Simulation summary

Within r²SCAN+rVV10, HfTaSe4 (#12) is found to have a reflectivity (450 nm) of 29 %, a reflectivity (550 nm) of 38 %, a reflectivity (633 nm) of 41 % and a reflectivity (650 nm) of 41 %.
lead fluoride sulfate (Pb2(SO4)F2) (#15) was studied in r²SCAN+SOC, where its bandgap (r2SCAN, SOC included) equals 3.73 eV.
TmNiP (#194) was studied in DFT-r2SCAN, where its mean atomic volume equals 16.1 Å^3/atom.
SmRh2B2C (#139) was studied in DFT-r2SCAN, where its bulk modulus B equals 211 GPa.
Within DFT-r2SCAN, Cs4Au7Sn2 (#166) is found to have a shear modulus of 13.7 GPa, a Young's modulus E of 36.7 GPa, a Poisson's ratio σ of 0.34, a D_calc of 8.69 g/cm3, a hydrostatic bulk modulus of 38.9 GPa and a universal anisotropy of 0.79.
Within DFT-r2SCAN, InIr3Te5 (#10) is found to have an average Bader charge of In of 0.70 e, an average Bader charge of Ir of -0.55 e and an average Bader charge of Te of 0.19 e.
chromium dichloride (CrCl2) (#58) was studied in r²SCAN+U, where its principal EFG component Vzz at the Cr site equals -3.83 ×10²¹ V/m², its EFG asymmetry parameter η at the Cr site equals 0.16, its absolute value of the nuclear quadrupole coupling constant of chromium equals 13.9 MHz, its highest Cr NQR frequency equals 6.98 MHz, its principal EFG component Vzz at the Cl site equals -9.60 ×10²¹ V/m² and its EFG asymmetry parameter η at the Cl site equals 0.05.
Within r²SCAN+SOC, AuInTe2 (#2) is found to have a VB spin splitting of 0.00 meV, a linear-in-k valence-band spin-splitting parameter of 0.00 eV Å, a spin splitting of the conduction band of 0.00 meV and a spin-splitting coefficient αCB of 0.00 eV Å.
Within DFT-r2SCAN, LaAu4Ga4 (#137) is found to have an average atomic basin volume of lanthanum from Bader analysis of 23.7 Å³, an average atomic basin volume of gold from Bader analysis of 23.5 Å³ and an average atomic basin volume of gallium from Bader analysis of 14.7 Å³.
Sn3GeO8 (Immm) was studied in DFT-r2SCAN, where its energy separation between the two highest valence bands equals 0.61 eV.
The 121Sb Mössbauer spectrum of ScRh3Sb2 (C2/m) was studied in DFT-r2SCAN, where its ⟨δ⟩ relative to InSb equals 2.29 mm/s.
Within DFT-r2SCAN, Ba3Pd4Al4 (#71) is found to have a per-atom electron population of the occupied Ba(5p) states of 5.9, a mean energy of the filled barium 5p states measured from the Fermi level of -13.40 eV, a per-atom electron population of the occupied Pd(4d) states of 9.5, a mean energy of the filled palladium 4d states measured from the Fermi level of -3.00 eV, a per-atom electron population of the occupied Al(3p) states of 2.3 and a mean energy of the filled aluminum 3p states measured from the Fermi level of -2.39 eV.